ferroelectric o-phase (Pca21) Hf₀.₅Zr₀.₅O₂ (001) layer between two grounded Ti-terminated TiN (111) contacts, 8 cation planes thick, ordered alloy, rock-salt TiN strained to fit the film, abrupt single-domain model, polarization counted from cubic fluorite, polarized from bottom to top, with one added O atom between cation planes 5 and 6 from the bottom, one per 79 Å², neutral cell, planes counted from the interface that the polarization points away from by r2SCAN+rVV10 (remark: not checked against measurements; the added atom left the layer that it was put in; the film became distorted at an interface) => average cation charge from Bader analysis in cation layer 1 2.19 e, average cation charge from Bader analysis in cation layer 2 2.67 e, average cation charge from Bader analysis in cation layer 3 2.67 e, average cation charge from Bader analysis in cation layer 4 2.67 e, average cation charge from Bader analysis in cation layer 5 2.67 e, average cation charge from Bader analysis in cation layer 6 2.66 e
orthorhombic (Pca2_1) Hf₀.₅Zr₀.₅O₂(001) ferroelectric capacitor with Pd(110) electrodes at zero bias, 8 cation planes thick, ordered alloy, fcc Pd strained to fit the film, abrupt single-domain model, polarization counted from cubic fluorite, polarized from bottom to top, with one O moved from the film's outermost layer into the electrode at the top interface, one per 79 Å², neutral cell, planes counted from the interface that the polarization points away from by r2SCAN+rVV10 (remark: not checked against measurements; an electrode reconstructed; the defect may be spread over several sites) => average cation charge from Bader analysis in cation layer 1 2.61 e, average cation charge from Bader analysis in cation layer 2 2.67 e, average cation charge from Bader analysis in cation layer 3 2.67 e, average cation charge from Bader analysis in cation layer 4 2.67 e, average cation charge from Bader analysis in cation layer 5 2.67 e, average cation charge from Bader analysis in cation layer 6 2.67 e
a shorted capacitor of polar (Pca21) Hf0.5Zr0.5O2 (001) between Ta-ended TaN(111) electrodes, 8 cation planes thick, ordered alloy, rock-salt TaN strained to fit the film, abrupt single-domain model, polarization counted from cubic fluorite, with 1/2 F added for each outermost cation at its top interface, polarized away from the top interface, planes counted from the interface that the polarization points away from by r2SCAN+rVV10 (remark: not checked against measurements; an electrode reconstructed) => average cation charge from Bader analysis in cation layer 1 2.53 e, average cation charge from Bader analysis in cation layer 2 2.67 e, average cation charge from Bader analysis in cation layer 3 2.67 e, average cation charge from Bader analysis in cation layer 4 2.67 e, average cation charge from Bader analysis in cation layer 5 2.67 e, average cation charge from Bader analysis in cation layer 6 2.67 e
short-circuited asymmetric capacitor of tetragonal PbTiO₃ (001) (P4mm) on SrRuO₃(001) with SrO termination, topped by Pt(001), 17 cation planes thick, ending in TiO2, cubic perovskite SrRuO3 and fcc Pt strained to fit the film, abrupt single-domain model, polarized away from the top interface, planes counted from the interface that the polarization points away from by r2SCAN+rVV10 (remark: not checked against measurements) => average cation charge from Bader analysis in cation layer 1 2.23 e, average cation charge from Bader analysis in cation layer 2 1.44 e, average cation charge from Bader analysis in cation layer 3 2.30 e, average cation charge from Bader analysis in cation layer 4 1.43 e, average cation charge from Bader analysis in cation layer 5 2.30 e, average cation charge from Bader analysis in cation layer 6 1.43 e
slab of hexagonal wurtzite Al₀.₇₅Y₀.₂₅N(0001) in contact on both sides with the (0001) surface of short-circuited zirconium electrodes, 8 cation planes thick, ordered alloy with zigzag chains of the rarer cation, hcp Zr strained to fit the film, single domain, planes counted from the interface that the polarization points away from by r2SCAN+rVV10 (remark: not checked against measurements; an interface reacted) => average cation charge from Bader analysis in cation layer 1 1.18 e, average cation charge from Bader analysis in cation layer 2 2.27 e, average cation charge from Bader analysis in cation layer 3 2.28 e, average cation charge from Bader analysis in cation layer 4 2.28 e, average cation charge from Bader analysis in cation layer 5 2.28 e, average cation charge from Bader analysis in cation layer 6 2.28 e